DFT results

Calculations on Co₂Mn [Cmcm] with r2SCAN meta-GGA yield an elastic modulus c11 of 277 GPa, an elastic modulus c12 of 128 GPa, an elastic modulus c13 of 125 GPa, an elastic modulus c22 of 337 GPa, an elastic modulus c23 of 50.8 GPa and an elastic modulus c33 of 359 GPa.
With r²SCAN+rVV10, we obtain for C₆H₈KN₅O₂ [C2/c] an elastic modulus c46 of 1.7 GPa.
With r2SCAN meta-GGA, we obtain for Ni₄As₃SeS₄ [R3] an elastic modulus c15 of -0.5 GPa.
With r2SCAN meta-GGA, we obtain for AlLu [Pbcm] an elastic modulus c11 of 155 GPa, an elastic modulus c12 of 39.9 GPa, an elastic modulus c13 of 27.0 GPa, an elastic modulus c22 of 155 GPa, an elastic modulus c23 of 39.4 GPa and an elastic modulus c33 of 142 GPa.
Calculations on SrIn₂P₄O₁₄ [C2/c] with r2SCAN meta-GGA yield an elastic modulus c46 of -6.3 GPa.
Calculations on AuAg₃Sc [Cm] with r2SCAN meta-GGA yield an elastic modulus c46 of -2.8 GPa.
With r2SCAN meta-GGA, we obtain for AuRhMg [Cm] an elastic modulus c11 of 200 GPa, an elastic modulus c12 of 127 GPa, an elastic modulus c13 of 91.3 GPa, an elastic modulus c22 of 191 GPa, an elastic modulus c23 of 111 GPa and an elastic modulus c33 of 229 GPa.
With r2SCAN meta-GGA, we obtain for Pt₃RhSi₄ [Pm] an elastic modulus c46 of -4.1 GPa.
Calculations on Fe(SCN)2 [C2/m] with r²SCAN+rVV10 yield an elastic modulus c11 of 136 GPa, an elastic modulus c12 of 15.8 GPa, an elastic modulus c13 of 8.9 GPa, an elastic modulus c22 of 43.9 GPa, an elastic modulus c23 of 12.7 GPa and an elastic modulus c33 of 27.2 GPa.
Calculations on Al₂GaScS₆ [C2/c] with r2SCAN meta-GGA yield an elastic modulus c46 of 8.9 GPa.
With r²SCAN+rVV10, we obtain for Fr2NaBiBr6 [Fm-3m] an elastic modulus c11 of 42.4 GPa, an elastic modulus c12 of 9.1 GPa and an elastic modulus c44 of 8.4 GPa.
With r²SCAN+rVV10, we obtain for Bi₃Y₄Se [Cmmm] an elastic modulus c11 of 116 GPa, an elastic modulus c12 of 18.5 GPa, an elastic modulus c13 of 60.0 GPa, an elastic modulus c22 of 158 GPa, an elastic modulus c23 of 19.7 GPa and an elastic modulus c33 of 114 GPa.
With r²SCAN+U, we obtain for MgTiVP₃O₁₂ [Cc] an elastic modulus c44 of 62.5 GPa, an elastic modulus c55 of 57.0 GPa, an elastic modulus c66 of 56.2 GPa, an elastic modulus c15 of -0.4 GPa, an elastic modulus c25 of 9.8 GPa and an elastic modulus c35 of 20.2 GPa.
With r2SCAN meta-GGA, we obtain for PdAuF5 [P-1] an elastic modulus c24 of -3.3 GPa, an elastic modulus c25 of -1.4 GPa, an elastic modulus c26 of -4.0 GPa, an elastic modulus c34 of 4.6 GPa, an elastic modulus c35 of -12.6 GPa and an elastic modulus c36 of -6.3 GPa.
Calculations on ThCu₂Ba₂S₅ [C2/m] with r2SCAN meta-GGA yield an elastic modulus c44 of 28.6 GPa, an elastic modulus c55 of 31.2 GPa, an elastic modulus c66 of 38.0 GPa, an elastic modulus c15 of -2.1 GPa, an elastic modulus c25 of 0.8 GPa and an elastic modulus c35 of -14.1 GPa.
Calculations on BeSnSb2 [I-42d] with r²SCAN+rVV10 yield an elastic modulus c11 of 87.5 GPa, an elastic modulus c12 of 39.1 GPa, an elastic modulus c13 of 36.1 GPa, an elastic modulus c33 of 86.7 GPa, an elastic modulus c44 of 42.2 GPa and an elastic modulus c66 of 45.0 GPa.
Calculations on Fe₃SbP₄O₁₆ [Pm] with r²SCAN+U yield an elastic modulus c46 of 0.3 GPa.
With r2SCAN meta-GGA, we obtain for PtNiSc₂Sb₂ [Pm] an elastic modulus c46 of 4.0 GPa.
With r2SCAN meta-GGA, we obtain for MgCu₂K₃F₉ [P4/mmm] an elastic modulus c11 of 138 GPa, an elastic modulus c12 of 58.2 GPa, an elastic modulus c13 of 58.6 GPa, an elastic modulus c33 of 136 GPa, an elastic modulus c44 of 40.5 GPa and an elastic modulus c66 of 41.5 GPa.
Calculations on CoFe₃B₄ [Pm] with r2SCAN meta-GGA yield an elastic modulus c11 of 430 GPa, an elastic modulus c12 of 126 GPa, an elastic modulus c13 of 126 GPa, an elastic modulus c22 of 481 GPa, an elastic modulus c23 of 188 GPa and an elastic modulus c33 of 369 GPa.
Calculations on RbSbS₂ [P1̄] with r²SCAN+rVV10 yield an elastic modulus c45 of -0.3 GPa, an elastic modulus c46 of -1.0 GPa and an elastic modulus c56 of -1.5 GPa.
With r2SCAN meta-GGA, we obtain for CaAl2GeO6 [R-3] an elastic modulus c11 of 364 GPa, an elastic modulus c12 of 98.8 GPa, an elastic modulus c13 of 41.0 GPa, an elastic modulus c33 of 197 GPa, an elastic modulus c44 of 38.3 GPa and an elastic modulus c14 of -0.6 GPa.
With r2SCAN meta-GGA, we obtain for In₂MgY₃ [P4/mmm] an elastic modulus c11 of 72.9 GPa, an elastic modulus c12 of 46.7 GPa, an elastic modulus c13 of 48.9 GPa, an elastic modulus c33 of 74.3 GPa, an elastic modulus c44 of 52.9 GPa and an elastic modulus c66 of 54.2 GPa.
Calculations on Mo3PdN [Cmmm] with r2SCAN meta-GGA yield an elastic modulus c44 of 126 GPa, an elastic modulus c55 of 127 GPa and an elastic modulus c66 of 103 GPa.
With r²SCAN+rVV10, we obtain for AgS2O6F2 [P-1] an elastic modulus c45 of 1.5 GPa, an elastic modulus c46 of -1.1 GPa and an elastic modulus c56 of 4.6 GPa.
Calculations on Ag3AlF6 [C2/m] with r2SCAN meta-GGA yield an elastic modulus c44 of 5.0 GPa, an elastic modulus c55 of 31.2 GPa, an elastic modulus c66 of 18.4 GPa, an elastic modulus c15 of -22.9 GPa, an elastic modulus c25 of -10.3 GPa and an elastic modulus c35 of -15.4 GPa.
With r²SCAN+U, we obtain for CrBa₂O₄ [Pnma] (remark: elastically unstable) an elastic modulus c44 of -9.2 GPa, an elastic modulus c55 of 33.6 GPa and an elastic modulus c66 of 33.7 GPa.
Calculations on C₁₈H₁₂F₄MnN₂O₆ [P1̄] with r²SCAN+rVV10 yield an elastic modulus c45 of 13.0 GPa, an elastic modulus c46 of -0.3 GPa and an elastic modulus c56 of 0.7 GPa.
Calculations on Ba3S2 [R-3m] with r²SCAN+rVV10 yield an elastic modulus c11 of 45.4 GPa, an elastic modulus c12 of 15.7 GPa, an elastic modulus c13 of 14.4 GPa, an elastic modulus c33 of 50.3 GPa, an elastic modulus c44 of 0.8 GPa and an elastic modulus c14 of -1.5 GPa.
Calculations on Y6GeTe3S2 [C2/m] with r²SCAN+rVV10 yield an elastic modulus c44 of 63.1 GPa, an elastic modulus c55 of 63.3 GPa, an elastic modulus c66 of 48.9 GPa, an elastic modulus c15 of -24.0 GPa, an elastic modulus c25 of 23.6 GPa and an elastic modulus c35 of -0.1 GPa.
Calculations on Nb₂Ta₈Hf [C2/m] with r2SCAN meta-GGA yield an elastic modulus c46 of -2.9 GPa.
With r2SCAN meta-GGA, we obtain for Ni₆CaP₄ [P6̄m2] an elastic modulus c11 of 265 GPa, an elastic modulus c12 of 133 GPa, an elastic modulus c13 of 123 GPa, an elastic modulus c33 of 278 GPa and an elastic modulus c44 of 68.5 GPa.